Simulation summary

RbCd2BO3Br2 [R32, rhombohedral] by HSE06 -> calculated band gap 4.11 eV
RbLi2ScP2 [P-3m1, trigonal] by r2SCAN -> calculated band gap 1.21 eV
In2Ga3P3As2 [R3m, rhombohedral] by rev-vdW-DF2 (remark: doubtful: the gap is so narrow that the bands may be crossed or inverted) -> calculated band gap 0.06 eV
TiAgZnAl [F-43m, cubic] by HSE06 -> calculated band gap 0.00 eV
GeSn3O8 [Pmmm, orthorhombic], at the lattice parameters of HfSn3O8 by r2SCAN+D3(BJ) -> calculated band gap 0.88 eV
MgMoN2 [P63/mmc], +4.5% shear strain between [0001] and [11-20] by PBE0-1/3 -> calculated band gap 2.32 eV
Pb4Se3Te [Imm2] by HSE06 -> calculated band gap 1.37 eV
SnSi2 [I41/amd], -1.5% biaxial strain in the (001) plane by TASK -> calculated band gap 0.59 eV
YScIn2N4 [P4/mmm, tetragonal], under biaxial strain of +3.6% in the (001) plane, other dimensions fixed by HSE06 -> calculated band gap 0.33 eV
B2NP [P3m1, trigonal], under biaxial strain of +3% in the (10-10) plane, other dimensions fixed by PBEsol -> calculated band gap 0.15 eV
CoNi3 [R-3m, rhombohedral] by r2SCAN+rVV10 -> calculated band gap 0.00 eV
IrRh2Zn [I-4m2, tetragonal] by HISS -> calculated band gap 0.00 eV
CdAg2SnS4 [I-4] by HSE06 -> calculated band gap 1.53 eV
Sr2HfSnO6 [C2/m, monoclinic] by r2SCAN+D3(BJ)-ATM -> calculated band gap 5.00 eV
Cd5SSe4 [I-4, tetragonal] by WC -> calculated band gap 0.48 eV
SrSnSeO6 [P312, trigonal], at the lattice parameters of SrSnTeO6 by HSE06 -> calculated band gap 3.66 eV